DFT results

At the HSE06 hybrid DFT level, Hf replacing Sr in Sr2Cu4GeAs3 (C222) (1-in-6 replacement) shows a density of states within about 0.4 eV of the Fermi level of 0.155 states/eV per atom.
At the r2SCAN meta-GGA level, the (11-20) surface plane of Ba6IrPt (R-3) (11.4 Å thin film) shows a work function of 2.18 eV.
According to HISS, Mg4Sc3Ag (P4/mmm) has a calculated band gap of 0.00 eV.
At the r2SCAN+D4 level, a neutral Sb-on-S antisite (6-fold site) in InSbSTe2 (P1) (supercell size: 30 atoms, reference: pure elements) shows a formation energy of 1.43 eV.